Calculated properties

Within RPBE//rev-vdW-DF2, the reaction Ru(CH2CHCHCH2)(PhEt)* → Ru(CH2CHCHCH)(PhEt)* + H* on Ru(0001) precovered with 7.5 O per nm² (1.59 nm² cell, PhEt: ethylbenzene) (remark: an adsorbate's ring lies on the surface, and has nearly left its metal; an adsorbed state may be short-lived; the barrier may be far too high, as the path may not begin at the reactant's lowest pose; the reactant is unbound in this method, so this means little) is found to have a forward barrier E<sub>a</sub>,fwd, referenced to the adsorbed reactant of 1.00 eV. Within HSE06 on r2SCAN geometries, an In atom (bonded to 5 O; 3.96 Å from the defect) at an O vacancy (charge +2; the missing O was bonded to 3 Ga; nearest metals Ga at 1.7 Å, Ga at 2.3 Å, Ga at 2.3 Å, Ga at 3.4 Å and Ga at 3.6 Å) in a-InGaZnO (In:Ga:Zn = 1:4:1) (remark: such values missed their lab check, which had only other elements; a learned potential made the glass) is found to have a ¹¹⁵In NQCC (C_Q) of 216 MHz. Within DD-RSH-CAM, a Hf-for-Al substitution in Al<sub>4</sub>Sb<sub>3</sub>As (No. 215) (alloy with an ordered atomic arrangement) (remark: this method missed its lab check on levels) is found to have a zero-phonon line for hole capture in charge state 0 of 1.12 eV, a relaxation energy for hole capture in charge state 0 of 0.07 eV, a luminescence peak if a centre of charge 0 captures a hole radiatively of 1.04 eV and a PL band width W(300 K) for hole capture by the 0 state of 0.14 eV. Within PBEsol, a periodically ordered alloy containing 1 Ga_Ge per 16 Ge lattice sites in germanium (No. 227) (charge-neutral Ge<sub>15</sub>Ga cell with R3m symmetry, under [111] uniaxial tensile stress, remaining stresses zero) is found to have a true stress in tension at 1% strain of 1.18 GPa, a true stress in tension at 2.5% strain of 2.87 GPa, a true stress in tension at 5% strain of 5.48 GPa, a true stress in tension at 7.5% strain of 8.06 GPa, a true stress in tension at 10% strain of 10.1 GPa and a true stress in tension at 12.5% strain of 11.8 GPa. A N–Hf defect pair (N<sub>O</sub>–Hf<sub>Al</sub>) in α-aluminum oxide (No. 167) (minimum-energy configuration at every charge state) was studied in r²SCAN (remark: not checked against measurements), where its E(0/−1) - E<sub>VBM</sub> equals 6.69 eV, its rate of change with pressure of E<sub>T</sub> − E<sub>V</sub> for the (0/-1) level equals 13 meV/GPa and its d[E<sub>C</sub> − ε(0/-1)]/dP equals 37 meV/GPa. An F atom (in C4F5; bonded to C; F-C 1.36 Å) of reacted hexafluorobutadiene (split into C4F5 (on O) and F (on Hf)) on aminated monoclinic HfO2(001), with 3.8 bridging NH2 and 3.8 bridging OH per nm² (coverage 0.95 per nm²) was studied in PBEsol ΔSCF on r2SCAN+rVV10 geometries (remark: not checked against measurements; the surface is metastable, as it has a lower form; other products may be lower; less sure, as electrons probably drifted into a level that the hole pulls down), where its F 1s binding energy shift with respect to the F–C (1.35 Å) F of the free C<sub>4</sub>F<sub>6</sub> molecule equals -2.07 eV. Within r2SCAN on HSE06 geometries, a Mo-for-Ge substitution in argutite (germania) (charge +1, spin 1/2, about D2h symmetry, nucleus: Ge with 6 O at 1.87 to 1.94 Å, 3.47 Å from the atom with the most spin, mean of 4 alike) (remark: the isotropic part lacks core polarization) is found to have an isotropic ⁷³Ge hyperfine constant of -10.6 MHz and a uniaxial part (A∥ − A<sub>iso</sub>)/2 of the Ge-73 hyperfine tensor of -0.41 MHz. Within ωB97X-D3(BJ), vapor-phase SiCl2 insertion into a bond of RuCl4 producing Ru(SiCl3)Cl3 is found to have a Hirshfeld charge of the ruthenium atom in the product of 0.36 e and a Hirshfeld charge of the silicon atom in the product of 0.20 e. an O vacancy with added F near the interface of amorphous Al2O3 on β-Ga2O3(-201) (0.7 Å into the amorphous Al2O3 from interface 2) was studied in HSE06 (remark: one site in one model; not checked against measurements), where its binding energy (positive if bound) relative to interstitial F 4.5 Å into the β-Ga2O3 (Fermi level at the CBM of β-Ga2O3) equals 3.21 eV. Cr on B's site in cubic BAs (F-43m) (in its lowest form at each charge) was studied in HSE06 (remark: not checked against measurements), where its hydrostatic strain-induced shift in formation energy for charge state q = +1 at ΔV/V = -1.5%, with E<sub>F</sub> at the valence band maximum equals 220 meV, its hydrostatic strain-induced shift in formation energy for charge state q = +1 at ΔV/V = +1.5%, with E<sub>F</sub> at the valence band maximum equals -214 meV, its change in defect formation energy at -2% biaxial strain in the (001) plane, most favorable orientation, charge state +1, Fermi level at the VBM equals 528 meV, its formation energy at -1% strain under [110] uniaxial stress relative to the unstrained crystal, charge state +1, energetically most favourable orientation, Fermi level at the valence band maximum equals 174 meV and its formation energy at +1% strain under [110] uniaxial stress relative to the unstrained crystal, charge state +1, energetically most favourable orientation, Fermi level at the valence band maximum equals -65 meV. Within HSE06 on r2SCAN+rVV10 geometries, non-ferroelectric orthorhombic Hf<sub>0.5</sub>Zr<sub>0.5</sub>O<sub>2</sub> with Pbcn symmetry (Hf<sub>16</sub>Zr<sub>16</sub>O<sub>64</sub> SQS supercell, one configuration, matched to the polar phase's (101) plane at +2% biaxial strain, own lowest-energy orientation) (remark: not checked against measurements) is found to have a computed band-gap energy of 6.41 eV. Within r2SCAN+rVV10, the etch step (*O)3Si(OSi(CH3)3) + HF(g) + H2O(g) → (*O)2SiF(OSi(CH3)3) + *OH + H2O(g) (HF breaking the Si-O back bond, with H2O as the proton's relay) on trimethylsilylated amorphous SiO<sub>2</sub> (2.1 OSi(CH3)3 nm⁻², 2.1 OH nm⁻²) (four-coordinate Si site, Si-O = 1.59/1.61/1.65/1.65 Å in the initial state, 1.61 Å bond dissociates, 1.45 nm² periodic cell) (remark: one patch of a glass that a learned potential made; one site of one small amorphous model) is found to have a Si–F distance of the newly created bond at the product geometry of 1.57 angstrom and an O–H distance of the newly created bond at the product geometry of 0.96 angstrom. Within HSE06 on r2SCAN geometries, an In atom (bonded to 5 O and 1 H; to 5 O without the defect; 2.05 Å from the defect) at an O vacancy holding one H (charge +1; as H on metal; the missing O was bonded to 2 In and 2 Zn; nearest metals In at 1.8 Å, In at 2.1 Å, Zn at 2.4 Å, Zn at 2.7 Å and Zn at 2.9 Å) in a-InGaZnO (In:Ga:Zn = 5:1:6) (remark: such values missed their lab check, which had only other elements; a learned potential made the glass; includes a lasting rearrangement of the glass) is found to have a ¹¹⁵In NQCC (C_Q) of 200 MHz. In substituting for Hf near the a-HfO<sub>2</sub>/a-InGaZnO<sub>4</sub> interface (at a depth of 0.4 Å in amorphous HfO<sub>2</sub> from interface 1, 6-fold coordinated by O) was studied in HSE06 (remark: one site in one model; a metastable level; includes a wider rearrangement of the stack; involves a charge at which the stack's own anions bond to each other; not converged with the cell's size; this method missed its lab check), where its +1/0 CTL referenced to the VBM of amorphous InGaZnO<sub>4</sub> equals 1.98 eV, its energy from the +1/0 transition level up to the amorphous InGaZnO<sub>4</sub> CBM equals 0.64 eV, its +1/0 CTL referenced to the VBM of amorphous HfO<sub>2</sub> equals 1.71 eV and its energy from the +1/0 transition level up to the amorphous HfO<sub>2</sub> CBM equals 3.85 eV. tetragonal (P42/nmc) Hf0.5Zr0.5O2 with Ca on 6.25% of the cation sites and compensating vacancies on 3.12% of the O sites (clamped to the polar phase's (001) plane at +2% biaxial strain, in its own lowest orientation, one quasi-random Hf15Zr15Ca2O62 cell) was studied in LDA (remark: the same calculation in r2SCAN+rVV10 missed its lab check; the tetragonal cell is distorted, and is tetragonal only on average), where its relative energy with respect to the ferroelectric Pca2_1 film equals -3.8 meV per formula unit. Within r²SCAN, an O atom (bonded to 1 In, 1 Ga and 2 Zn; 2.50 Å from the defect) at an O vacancy with one H 3.7 Å away (charge -1; as H on metal; the missing O was bonded to 1 Ga and 3 Zn; the metals nearest to the vacant site are Ga at 1.3 Å, Ga at 1.7 Å, Zn at 2.3 Å, Zn at 3.3 Å and Zn at 3.4 Å) in a-InGaZnO (In:Ga:Zn = 1:3:6) (remark: not checked against measurements; a learned potential made the glass; metals trap two of the electrons, and in HSE06 such forms are almost never as stable as charge +1; without the cell's charged background, about 0.2 eV higher per unit of positive charge; with the core hole its sign may differ) is found to have an initial-state contribution to the O 1s binding energy shift from the average over O atoms in the defect-free film of 0.16 eV and an initial-state oxygen 1s core-electron binding energy minus that of the same atom without the defect of 0.01 eV. Within LDA, ZrO<sub>2</sub>:(Ca,Ta) in the polar Pca2₁ phase, on 6.25% and 12.5% of cation sites respectively (unstressed, one Zr<sub>26</sub>Ta<sub>4</sub>Ca<sub>2</sub>O<sub>64</sub> SQS, uniform polarization inversion, polar → tetragonal → reversed polar) (remark: not checked against measurements) is found to have a ferroelectric switching barrier of 34.7 meV per formula unit, an energy of the switched state relative to the initial state, with the dopant sites unchanged of -10.7 meV per formula unit and a ferroelectric polarization P<sub>s</sub> along c, half of the total reversal 2P_s of 54.6 μC/cm². Within r2SCAN on HSE06 geometries, Tc on Ti's site in rutile TiO2 (P42/mnm) (charge -1, spin 1, about D2h symmetry, nucleus: Ti with 6 O at 1.93 to 1.99 Å, 3.58 Å from the atom with the most spin, mean of 4 alike) (remark: hardly checked against measurements for such a metal; much of the isotropic part may be the PAW potential's error; the orbital term is left out, and may be large; in a test radical the isotropic part was over 25% off the all-electron value) is found to have an isotropic HFCC of titanium-47 of -0.73 MHz. The reaction 1/2 N2(g) → N(surface) on rearranged form of bare C54-TiSi<sub>2</sub>(001), after adsorbing 0.6 N per nm² (simulation cell with a 1.57 nm² cross-section parallel to the surface) was studied in r2SCAN+rVV10 (remark: not checked against measurements; a rebuilt layer, which a real surface needn't reach), where its avg. reaction energy, zero to current coverage equals -1.76 eV. A Sr–Si defect pair (Sr<sub>Zr</sub>–Si<sub>Zr</sub>) in monoclinic zirconium dioxide (No. 14) (charge -1, spin 1/2, about C1 symmetry, nucleus: Sr with 8 O at 2.27 to 3.05 Å, part of the defect, 4.59 Å from the atom with the most spin) was studied in r2SCAN on HSE06 geometries (remark: this charge is never the stable one), where its C<sub>Q</sub>(⁸⁷Sr) equals 94.3 MHz and its N↑ − N↓ in the atom's Voronoi cell equals 0.007 electrons. A Si-for-In substitution in indium gallium zinc oxide (No. 160) (modeled as ordered, charge state q = +1) was studied in PBEsol (partly with r2SCAN force constants) + T-matrix (remark: not checked against measurements; the defect's scattering is probably a little low; a charged defect's resonance can depend on the cell's size; the real, disordered material conducts heat much less well), where its lowest resonance frequency in phonon scattering from the phase shifts, including broad resonances equals 2.4 THz. Within HSE06-D3(BJ)//r2SCAN+rVV10 with a ωB97M-V cluster correction, the reaction N-Zr(NH2)2(NMe2)* + NH3 → N-Zr(NH2)3* + HNMe2 (co-reactant's ligand exchange; following N-H* + Zr(NMe2)4 → N-Zr(NMe2)3* + HNMe2 and then N-Zr(NMe2)3* + NH3 → N-Zr(NH2)(NMe2)2* + HNMe2 and then N-Zr(NH2)(NMe2)2* + NH3 → N-Zr(NH2)2(NMe2)* + HNMe2; the grafted Zr is bonded to one N, one NH and one NH2 of the surface) on β-Si3N4(0001) with 6.0 NH2 and 6.0 NH per nm² (1.50 nm² cell) (remark: not checked against measurements; includes a rearrangement of the surface) is found to have a binding energy of the reactant to the surface (negative if bound) of -0.68 eV. a wurtzite-phase Al<sub>0.67</sub>Sc<sub>0.33</sub>N(0001) layer between two molybdenum (110) contacts held at the same potential (8 cation planes thick, ordered alloy with zigzag chains of the rarer cation, bcc Mo strained to fit the film, single domain, with Ga in place of all the outermost cations at its top interface, polarized toward the top interface) was studied in PBEsol on r2SCAN+rVV10 geometries (remark: not checked against measurements), where its out-of-plane electric field E<sub>film</sub> (negative if opposed to the polarization P) equals 5.6 MV/cm. O<sub>2</sub> adsorbed on the clean m-WO<sub>3</sub>(001) surface (associative (non-dissociative) adsorption at 0.92 nm⁻²) was studied in r2SCAN+rVV10, where its shortest O(adsorbate)-W(surface) bond length equals 2.72 angstrom and its maximum adsorption-induced O–O bond length change equals 0.000 angstrom.